First-principles data

r2SCAN+rVV10 predicts that CaSn2ZnO4 [P4mm] (at a pressure of 2 GPa) has a unit-cell parameter a of 3.904 angstrom, a cell parameter along the c axis of 7.507 angstrom, a theoretical density of 5.905 g/cm3, an avg. NN distance r_NN of 2.121 angstrom and an average nearest-neighbor distance at the 4-coordinate Ca site of 2.248 angstrom.
GGA-PBEsol gives Na4RuIrO6 [C2] a unit-cell parameter a of 5.425 angstrom, a length of lattice vector b of 9.390 angstrom, a cell parameter along the c axis of 5.589 angstrom, a theoretical density of 5.946 g/cm3, an avg. NN distance r_NN of 2.104 angstrom and a lattice parameter β (conventional cell) of 109.2 degrees.
r²SCAN predicts that Ag6ZnSn [Pmm2] (at 10 GPa) has a unit-cell parameter a of 4.607 angstrom, a length of lattice vector b of 5.733 angstrom, a cell parameter along the c axis of 4.929 angstrom, a theoretical density of 10.60 g/cm3, an avg. NN distance r_NN of 2.800 angstrom and a shortest Ag–neighbor distance in the first coordination shell of 2.777 angstrom.
Measurements on Nb4Co2C (Fd-3m) find a = 11.63 Å (eta (filled Ti2Ni type)). GGA-PBE gives Nb4Co2C [Fd-3m] a unit-cell parameter a of 11.71 angstrom.
GGA-PBE gives HfCoSi4 [Amm2] (at a pressure of 4 GPa) a unit-cell parameter a of 3.643 angstrom, a length of lattice vector b of 3.542 angstrom, a cell parameter along the c axis of 12.82 angstrom, a theoretical density of 7.022 g/cm3, an avg. NN distance r_NN of 2.454 angstrom and an average nearest-neighbor distance at the 10-coordinate Co site of 2.517 angstrom.
GGA-PBE gives InGaNAs [P3m1] a unit-cell parameter a of 3.697 angstrom, a cell parameter along the c axis of 6.639 angstrom, a theoretical density of 5.778 g/cm3 and an avg. NN distance r_NN of 2.275 angstrom.
r²SCAN gives TiTaSi4 [F222] a unit-cell parameter a of 4.787 angstrom, a length of lattice vector b of 8.300 angstrom, a cell parameter along the c axis of 8.588 angstrom, a theoretical density of 6.641 g/cm3, an avg. NN distance r_NN of 2.535 angstrom and a shortest Ta–neighbor distance in the first coordination shell of 2.586 angstrom.
When Al2Cu (khatyrkite, I4/mcm) is measured, the density is 4.42 g/cm³ (calculated from X-ray cell, natural crystal with minor Zn). GGA-PBEsol predicts that Al2Cu [C2/m] has a unit-cell parameter a of 8.627 angstrom, a length of lattice vector b of 2.823 angstrom, a cell parameter along the c axis of 7.632 angstrom, a theoretical density of 4.548 g/cm3, an avg. NN distance r_NN of 2.619 angstrom and a lattice parameter β (conventional cell) of 112.6 degrees.
GGA-PBEsol predicts that Sc2Ni2SnS [R3m] (+2% biaxial strain in the (0001) plane) has a unit-cell parameter a of 4.244 angstrom, a cell parameter along the c axis of 19.95 angstrom, a theoretical density of 5.732 g/cm3, an avg. NN distance r_NN of 2.438 angstrom, a shortest S–neighbor distance in the first coordination shell of 2.316 angstrom and a maximum first-shell S–neighbour separation r_max of 2.987 angstrom.
GGA-PBE gives HoDy4Ni2Bi [I4/mcm] a unit-cell parameter a of 7.676 angstrom and a cell parameter along the c axis of 13.50 angstrom.
GGA-PBEsol predicts that ordered Mg0.5Zn0.5O [R-3m] (uniaxial strain ε = -2.25% along [0001]) has a unit-cell parameter a of 3.024 angstrom, a cell parameter along the c axis of 14.29 angstrom, a theoretical density of 5.356 g/cm3, an avg. NN distance r_NN of 2.104 angstrom, a shortest O–neighbor distance in the first coordination shell of 2.095 angstrom and a maximum first-shell O–neighbour separation r_max of 2.132 angstrom.
GGA-PBE predicts that NiPdRh4S8 [F-43m] (at 3 GPa) has a unit-cell parameter a of 9.769 angstrom, a theoretical density of 5.936 g/cm3, an avg. NN distance r_NN of 2.281 angstrom, a shortest Rh–neighbor distance in the first coordination shell of 2.354 angstrom, a maximum first-shell Rh–neighbour separation r_max of 2.379 angstrom and a volume strain ε_V of -2.328 %.
rev-vdW-DF2 gives PbSnSSe [Pm] a unit-cell parameter a of 4.380 angstrom, a length of lattice vector b of 4.193 angstrom, a cell parameter along the c axis of 11.73 angstrom, a theoretical density of 6.739 g/cm3, an avg. NN distance r_NN of 2.736 angstrom and a lattice parameter β (conventional cell) of 90.36 degrees.
GGA-PBEsol gives Mo2CoNiSi2 [R-3m] (+2% equibiaxial strain in (0001)) a unit-cell parameter a of 4.054 angstrom, a cell parameter along the c axis of 18.32 angstrom, a theoretical density of 6.988 g/cm3, an avg. NN distance r_NN of 2.346 angstrom, a shortest Co–neighbor distance in the first coordination shell of 2.362 angstrom and a maximum first-shell Co–neighbour separation r_max of 2.449 angstrom.
GGA-PBEsol predicts that SbAl2BN4 [Cm] (at a pressure of 5 GPa) has a unit-cell parameter a of 11.23 angstrom, a length of lattice vector b of 2.936 angstrom, a cell parameter along the c axis of 5.372 angstrom, a theoretical density of 4.936 g/cm3, an avg. NN distance r_NN of 1.765 angstrom and an average nearest-neighbor distance at the 4-coordinate Al site of 1.944 angstrom.
GGA-PBEsol predicts that HfSnO4 [P-4m2] (at a pressure of 20 GPa) has a unit-cell parameter a of 3.479 angstrom, a cell parameter along the c axis of 5.086 angstrom, a theoretical density of 9.746 g/cm3, an avg. NN distance r_NN of 2.013 angstrom, a shortest O–neighbor distance in the first coordination shell of 2.007 angstrom and a maximum first-shell O–neighbour separation r_max of 2.019 angstrom.